- gamma-palladium(II) chloride: r²SCAN+rVV10 hole effective mass in the heaviest direction 2.61 m_0, splitting between the top two valence bands at the VBM 0.58 eV, smallest splitting between the lowest and next conduction bands near the conduction band minimum 0.13 eV, minimum splitting between the top two valence bands near the VBM 0.50 eV, largest effective mass of either carrier type along any direction 2.61 m_0, maximum DOS mass m<sub>d</sub>* of the two carrier types 1.66 m_0
- NaGe<sub>2</sub>H<sub>2</sub>(OH) (P-3m1, No. 164): r²SCAN+rVV10 (remark: or more) hole effective mass in the heaviest direction 50 m_0
- bromargyrite (silver bromide): DFT (r2SCAN) hole effective mass in the heaviest direction 0.65 m_0, splitting between the top two valence bands at the VBM 0.00 eV, smallest splitting between the lowest and next conduction bands near the conduction band minimum 5.00 eV, minimum splitting between the top two valence bands near the VBM 0.00 eV [observed: hole mass = 1.11 m_e (weighted average)]
- YInS2 (R-3m): DFT (r2SCAN) hole effective mass in the heaviest direction 0.59 m_0, splitting between the top two valence bands at the VBM 1.59 eV, smallest splitting between the lowest and next conduction bands near the conduction band minimum 0.15 eV, minimum splitting between the top two valence bands near the VBM 1.50 eV